Computed values

formula, symmetry, case, theory, remark, "electron mean free path in the a direction at 295 K, as the ρλ product over the electron-phonon resistivity [nm]", "electron mean free path in the b direction at 295 K, as the ρλ product over the electron-phonon resistivity [nm]", "electron mean free path in the c direction at 295 K, as the ρλ product over the electron-phonon resistivity [nm]", current-weighted average electronic mean free path in the a direction at 295 K [nm], "λe along b (current-weighted, T = 295 K) [nm]", current-weighted average electronic mean free path in the c direction at 295 K [nm]
AlLuSi, "Cmcm, #63", -, PBEsol + Boltzmann transport, the same calculation in r2SCAN missed its lab check, 11.1, 10.9, 14.1, 12.5, 11.5, 16.1
Au3Hf, "Pmmn, #59", with b the longer of the a and b axes, PBEsol + Boltzmann transport, the same calculation in r2SCAN missed its lab check, 8.26, 7.05, 6.99, 8.80, 7.86, 7.48